Simulation summary

## Cu<sub>2</sub>S (No. 224)
r2SCAN results
average Cu Bader charge: 0.41 e
average S Bader charge: -0.82 e

## K3Re2OBr10 (I422)
r2SCAN+rVV10 results
average K Bader charge: 0.86 e
average Re Bader charge: 1.75 e
average O Bader charge: -0.89 e
average Br Bader charge: -0.52 e

## Cu<sub>6</sub>TiGeSe<sub>8</sub> (No. 216)
HSE06 results
theoretical energy gap: 0.00 eV

## Cs<sub>2</sub>RbCd<sub>2</sub>Br<sub>7</sub> (No. 139)
HSE06 results
theoretical energy gap: 2.71 eV

## LaZnPO (No. 129)
r2SCAN shifted to the HSE06 gap results
refractive index for 589 nm light polarised normal to the c axis: 3.17
RI at 589 nm (along c): 2.89

## Rb<sub>3</sub>K<sub>2</sub>BaBr<sub>6</sub> (No. 12)
r2SCAN+rVV10 results
reflectivity at 450 nm: 4 %
reflectivity at 550 nm: 3 %
reflectivity at 633 nm: 2 %
reflectivity at 650 nm: 2 %

## Ca<sub>3</sub>Dy<sub>2</sub>UN<sub>6</sub> (No. 12)
r2SCAN results
N 2p electron count per atom (filled states): 4.2
occupied N 2p band centre relative to the VBM: -1.32 eV

## PtCuZn<sub>3</sub>Sn<sub>2</sub> (No. 194)
r2SCAN results
reflectivity at 450 nm: 66 %
reflectivity at 550 nm: 68 %
reflectivity at 633 nm: 69 %
reflectivity at 650 nm: 68 %